How well do first-principles methods describe LiCd (Fd-3m)?

Lattice constant a. Calculations give 6.474 Å with LDA. Measurements give 6.701 Å (NaTl type (B32)), 6.703 Å (cubic) and 6.715 Å (B32).